Simulation summary

r²SCAN+rVV10 gives TlGdP2S6 (P21) an electron density of states mass of 16 m_e, an effective density of conduction states at 300 K of 1.7e+21 per cm³, a distance to the next conduction band of its spin of 0.00 eV, a distance to the conduction bottom of the other spin of 0.10 eV, a hole mass of 1.2 m_e and a hole density of states mass of 1.6 m_e.